Simulation summary

PtAu [R-3m]
functional: DFT (LDA)
D(E) averaged from about 0.2 eV below to about 0.2 eV above EF: 0.590 states/eV per atom
average band velocity magnitude at EF: 6.466 10⁵ m/s

NbP [Fm-3m]
functional: DFT-r2SCAN
remark: doubtful
D(E) averaged from about 0.2 eV below to about 0.2 eV above EF: 0.676 states/eV per atom
average band velocity magnitude at EF: 7.441 10⁵ m/s

HfAgGa2 [P4/mmm], (001) biaxial strain, ε = +3%
functional: DFT-PBEsol
remark: doubtful
D(E) averaged from about 0.2 eV below to about 0.2 eV above EF: 0.342 states/eV per atom

NbMo3N4 [P2/m], ε_[001] = -0.5%, uniaxial
functional: DFT-r2SCAN
D(E) averaged from about 0.2 eV below to about 0.2 eV above EF: 0.465 states/eV per atom
total energy per atom referenced to zero strain: 0.558 meV/atom
uniaxial stress σ (positive in tension): -3.496 GPa

niobium diselenide, isolated sheet
functional: revPBE
D(E) averaged from about 0.2 eV below to about 0.2 eV above EF: 0.923 states/eV per atom

SnGe [Pmma], ε_[100] = +1.6%, uniaxial
functional: LAK
D(E) averaged from about 0.2 eV below to about 0.2 eV above EF: 0.065 states/eV per atom
total energy per atom referenced to zero strain: 1.914 meV/atom
uniaxial stress σ (positive in tension): 1.213 GPa

ReRu3 [P63/mmc], (10-10) biaxial strain, ε = +2.25%
functional: DFT-r2SCAN
D(E) averaged from about 0.2 eV below to about 0.2 eV above EF: 0.680 states/eV per atom

Ti4H5 [P-42m]
functional: DFT-PBEsol
D(E) averaged from about 0.2 eV below to about 0.2 eV above EF: 0.562 states/eV per atom

Zr2TiNbC2Si2 [Pmm2]
functional: DFT-PBEsol
D(E) averaged from about 0.2 eV below to about 0.2 eV above EF: 0.513 states/eV per atom

rocksalt lanthanum monoselenide
functional: DFT-r2SCAN
D(E) averaged from about 0.2 eV below to about 0.2 eV above EF: 0.591 states/eV per atom
average band velocity magnitude at EF: 7.043 10⁵ m/s

SnGe3 [P3m1], ε_[0001] = -0.5%, uniaxial
functional: DFT (LDA)
D(E) averaged from about 0.2 eV below to about 0.2 eV above EF: 0.178 states/eV per atom
total energy per atom referenced to zero strain: 0.263 meV/atom
uniaxial stress σ (positive in tension): -0.592 GPa

MnAs [F-43m]
functional: optB88-vdW
D(E) averaged from about 0.2 eV below to about 0.2 eV above EF: 0.865 states/eV per atom
average band velocity magnitude at EF: 4.506 10⁵ m/s
spin polarization P close to the Fermi level: -7.78 %
largest single-site spin moment (m_max): 3.428 μ_B
relative energy vs. the Pnma polymorph: 450.2 meV/atom
lab value: MnAs (NiAs type, P63/mmc): ordered moment 3.4 μB (for Mn)

B2 ruthenium aluminide [Pm-3m], +1.6% axial strain along [001] at fixed cross-section
functional: DFT-PBEsol
D(E) averaged from about 0.2 eV below to about 0.2 eV above EF: 0.794 states/eV per atom
average band velocity magnitude at EF: 5.551 10⁵ m/s
total energy per atom referenced to zero strain: 3.381 meV/atom
uniaxial stress σ (positive in tension): 5.227 GPa

Si3GeSn2 [Imm2], -2% biaxial strain in the (001) plane
functional: DFT-PBE
D(E) averaged from about 0.2 eV below to about 0.2 eV above EF: 0.151 states/eV per atom
total energy per atom referenced to zero strain: 7.488 meV/atom
average in-plane stress (tensile positive): -2.178 GPa

TiNiSi4 [F222]
functional: DFT-PBEsol
D(E) averaged from about 0.2 eV below to about 0.2 eV above EF: 0.562 states/eV per atom

Co2GaSn [P4/mmm]
functional: DFT-PBE
remark: doubtful: the average over energy may be far from the value at the Fermi level itself, and can even change the other way
D(E) averaged from about 0.2 eV below to about 0.2 eV above EF: 0.433 states/eV per atom
spin polarization P close to the Fermi level: 19.07 %

RuZr2N3 [P-3m1], at the lattice parameters of TiZr2N3
functional: DFT-PBEsol
D(E) averaged from about 0.2 eV below to about 0.2 eV above EF: 0.366 states/eV per atom

MoSeO4 [Cmmm]
functional: DFT-PBEsol
remark: not the ground state
D(E) averaged from about 0.2 eV below to about 0.2 eV above EF: 0.479 states/eV per atom
spin polarization P close to the Fermi level: 21.31 %
largest single-site spin moment (m_max): 0.940 μ_B

Li2AuGe [F-43m]
functional: DFT-PBEsol
D(E) averaged from about 0.2 eV below to about 0.2 eV above EF: 0.254 states/eV per atom
average band velocity magnitude at EF: 9.861 10⁵ m/s

La3Ge7 [Cmmm]
functional: DFT-PBEsol
D(E) averaged from about 0.2 eV below to about 0.2 eV above EF: 0.500 states/eV per atom

HfRuSi2 [Pmma]
functional: DFT-PBE
D(E) averaged from about 0.2 eV below to about 0.2 eV above EF: 0.550 states/eV per atom

NbRuCoAg [Pmmm]
functional: DFT-PBEsol
D(E) averaged from about 0.2 eV below to about 0.2 eV above EF: 0.663 states/eV per atom
average band velocity magnitude at EF: 2.821 10⁵ m/s
spin polarization P close to the Fermi level: -63.97 %
largest single-site spin moment (m_max): 0.782 μ_B

TiTaGe2 [Pmm2]
functional: DFT-r2SCAN
D(E) averaged from about 0.2 eV below to about 0.2 eV above EF: 0.403 states/eV per atom
average band velocity magnitude at EF: 6.715 10⁵ m/s

ZrWC [P3m1]
functional: DFT-PBE
D(E) averaged from about 0.2 eV below to about 0.2 eV above EF: 0.516 states/eV per atom
average band velocity magnitude at EF: 2.052 10⁵ m/s
Voigt–Reuss–Hill shear modulus: 81.62 GPa
Young's modulus (Voigt–Reuss–Hill average): 217.8 GPa
C11: 379.4 GPa
C12: 145.2 GPa